## InGaO3 (R32)
r2SCAN meta-GGA results
density: 6.929 g/cm³
mean distance to the nearest neighbour: 2.026 Å
lattice constant a: 5.268 Å
lattice constant c: 13.91 Å
mean distance from the O site to its 4 nearest neighbours: 2.101 Å

## RbNaO8I2 (R3m)
PBE+D3(BJ) results
electron effective mass: 0.88 electron masses